amorphous 2:3:1 indium-gallium-zinc oxide, O atom (bonded to 3 Ga; 3.87 Å from the defect) at interstitial H (charge +1; as a hydroxyl; nearest metals Ga at 2.4 Å, Ga at 2.7 Å, In at 2.7 Å, Zn at 2.8 Å and Ga at 2.9 Å) by HSE06 on r²SCAN geometries (remark: such values missed their lab check; a learned potential made the glass) -> C_Q (e²qQ/h) of ¹⁷O 5.21 MHz
loss of one H atom from adsorbed Ru(CH2CHCHCH2)(CO)3 to the Ru(0001) surface, leaving Ru(CH2CHCHCH)(CO)3* and H* by r²SCAN+rVV10//rev-vdW-DF2 (remark: this method puts whole depositions too far uphill) -> ΔE_rxn (species adsorbed separately) -0.36 eV
an adlayer of CHC on Al-terminated Al3Ta(110), 1.4 nm² cell by rev-vdW-DF2 (remark: not checked against measurements) -> adsorbate formation energy averaged over the layer, 0.7 nm⁻², with chemical potentials set by CH4(g) and H2(g) 3.26 eV
a-InGaZnO4 (low density, 4.75 g/cc), O atom (neighbours Ga at 1.86 Å (which has 4 O), In at 2.13 Å (5 O), In at 2.24 Å (5 O), In at 2.25 Å (5 O); 2.49 Å from the defect) at an O vacancy holding two H (charge 0; as two H on metals; the missing O was bonded to 2 In and 1 Ga; nearest metals Ga at 1.7 Å, In at 2.0 Å, In at 2.4 Å, Ga at 3.3 Å and Zn at 3.8 Å) by DFT-r2SCAN (remark: not checked against measurements; a learned potential made the glass; with the core hole its sign may differ) -> initial-state contribution to the O 1s binding energy shift from the average over O atoms in the defect-free film 0.18 eV, initial-state contribution to the O 1s binding energy shift, referenced to the same atom with no defect present -0.73 eV
reaction BaF2(g) → BaF(g) + F(g) by B2GP-PLYP-D3(BJ)//ωB97X-D3(BJ) (remark: not checked against measurements) -> bond strength (BDE, 0 K) 5.95 eV
pair of neutral Rb and Ba atoms in vacuum, zero of energy at infinitely separated atoms, lowest electronic state obtained by scalar-relativistic Hartree-Fock (remark: not checked against measurements) -> interaction potential at an internuclear distance of 0.8 Å 626.6 eV, interaction potential at an internuclear distance of 0.9 Å 408.0 eV, interaction potential at an internuclear distance of 1 Å 279.3 eV, interaction potential at an internuclear distance of 1.1 Å 197.4 eV, interaction potential at an internuclear distance of 1.2 Å 141.6 eV, interaction potential at an internuclear distance of 1.3 Å 102.6 eV
aqueous half-reaction [Pt(OH)3(H2O)3]⁺ + 2 H⁺ + 2 e⁻ ⇌ [Pt(OH)(H2O)3]⁺ + 2 H2O by DLPNO-CCSD(T)/CBS//B3LYP-D4 plus ωB97M-V/SMD solvation with no outer waters (remark: the same calculation in ωB97M-V/SMD missed its lab check; the method's mean absolute error on like measurements is 0.29 V) -> standard electrode potential vs SHE 1.05 V
gas-phase reaction Hf(NH2)2(NMe2)2 → Hf(NH2)(NMe2)2 + NH2 by PBE0-D3(BJ) -> reactant Hf-N distance to the leaving group 2.044 angstrom, Wiberg-Mayer bond order to the leaving group (total) 0.99, relaxed force constant of the bond that breaks 295 N/m, total Bader charge of the departing ligand in the reactant complex -0.65 e, ΔE_elec for dissociation into unrelaxed fragments 458 kJ mol⁻¹